Calculated properties

Ge4Te3SSe4 (P1, triclinic) by PBEsol+D3(BJ) (remark: doubtful: it includes the strain energy of another functional's geometry) -> E_f -0.1 eV/atom
BaInTeO6(11-20) surface (P312, trigonal), t_film = 5.5 Å by r2SCAN meta-GGA -> surface energy γ 0.9 J/m²
Ca2MnPd9 (P4/mmm, tetragonal), neutral vacant Pd site (site 2 of 4), 24-site supercell, all Δμ = 0 relative to the elemental phases by r2SCAN meta-GGA -> formation enthalpy 0.9 eV
Y2Ta2C3(001) surface (C2/m, monoclinic), t_film = 5.4 Å by r2SCAN+D3(BJ) -> density of states within about 0.2 eV of the Fermi energy 0.628 states/eV per atom
MoCo4Pt (F-43m), neutral Pt vacancy, 24-atom cell by PBEsol+DMFT -> maximum long-time d-shell magnetic moment in the paramagnetic phase 0.585 Bohr magnetons, instantaneous d-shell moment (maximum over sites) 1.837 Bohr magnetons
Sc5Pt4Zn(101) surface (P4/mmm, tetragonal), t_film = 13.0 Å by r2SCAN+rVV10 -> density of states within about 0.2 eV of the Fermi energy 0.583 states/eV per atom
ordered Sn0.6Si0.2Ge0.2 (Imma, orthorhombic) by r2SCAN meta-GGA -> E_f 0.1 eV/atom
Mg5VO6 (C2/m, monoclinic), S substitutional on O (site 2 of 2), 1 of 18 replaced by BEEF-vdW (remark: doubtful: it includes the strain energy of another functional's geometry) -> ΔE_sub 4.6 eV
HoH3O3 (P63/m), (0001) surface, 3.5 Å film by PBEsol+SOC -> magnetization M 0.6 Bohr magnetons per atom
Ta4Cr3C7 (R3, rhombohedral) by DFT (PBEsol) -> compression modulus 282 GPa
ZrTiCu (P4/nmm), (100) surface, 4.6 Å film by r2SCAN meta-GGA -> surface energy γ 2.1 J/m²
NbNiSi(001) surface (Pnma, orthorhombic), t_film = 3.5 Å by vdW-DF-cx (remark: doubtful: it includes the strain energy of another functional's geometry) -> surface energy γ 2.9 J/m²